Simulation summary

## strontium titanium tin oxide (SrTi2SnO6) (P4/mmm), at 1.5 GPa
DFT-PBEsol results
mean atomic volume: 11.7 Å3/atom

## Al4Ga2AsPSb4 (P3m1), under biaxial strain of -2.4% in the (0001) plane
GLLB-SC results
calculated direct band gap: 0.810 eV

## Ba2SrSn3O9 (P-3m1)
SevenNet-l3i5 (machine-learned potential) results
C44: 89.04 GPa
Poisson's ratio (Voigt–Reuss–Hill average): 0.239
aggregate compressional wave velocity VP: 6.245 km/s
S-wave velocity of the polycrystalline material: 3.657 km/s
Debye temperature from elastic constants: 495.9 K

## Ga5N2P2As (R3m), uniaxial strain ∥ [0001]: +1%
PET-MAD-S 1.6 (machine-learned potential) results
energy difference ΔE with respect to the unstrained lattice: 0.947 meV/atom
tension-positive uniaxial stress: 1.842 GPa